Computed values

## BeLiAs(100) surface (P4/nmm, No. 129), top layer BeLiAs, then BeLiAs
r²SCAN results
surface energy per unit area: 0.6 J/m2

## CsCl-type BeRh(110) surface, top layer BeRh, then BeRh
r²SCAN results
surface energy per unit area: 2.4 J/m2

## L12 lanthanum tristannide(111) surface (Pm-3m, No. 221), top layer LaSn$_{3}$, then LaSn$_{3}$
r²SCAN results
surface energy per unit area: 0.5 J/m2

## pyrochlore La2Hf2O7 (Fd-3m), (110) surface, ending in half a plane of LaHf over 2 O
r²SCAN results
surface energy per unit area: 2.1 J/m2

## Sn$_{2}$Zn$_{2}$SrBa(0001) surface (P-3m1, No. 164), top layer half a layer of Ba, then ZnSn
r²SCAN results
surface energy per unit area: 0.8 J/m2

## TiYGe(001) surface (I4/mmm, No. 139), top layer Y, then Ge
r²SCAN results
surface energy per unit area: 0.9 J/m2

## Lu2Si2O7 (P21/c), (010) surface, ending in O over O and Lu
r²SCAN results
surface energy per unit area: 1.2 J/m2

## UCaBa$_{2}$O$_{6}$(10-1) surface (P2$_{1}$/c, No. 14), top layer O, then O
r²SCAN results
surface energy per unit area: 1.1 J/m2

## Sr7Os4O19 (C2/m), (001) surface, ending in Sr over O
r²SCAN results
surface energy per unit area: 0.8 J/m2

## RhCaBN(001) surface (P4/nmm, No. 129), top layer CaN, then B
r²SCAN results
surface energy per unit area: 0.9 J/m2

## C$_{16}$H$_{14}$FeN$_{6}$S$_{4}$(011) surface (P-1, No. 2), top layer S, then C, H, HS, H, N, C, C$_{2}$H, H, N and C$_{4}$H
r²SCAN+rVV10 results
surface energy per unit area: 0.2 J/m2

## GaCuRh$_{2}$(110) surface (Fm-3m, No. 225), top layer GaCuRh2, then GaCuRh2
r²SCAN results
surface energy per unit area: 1.9 J/m2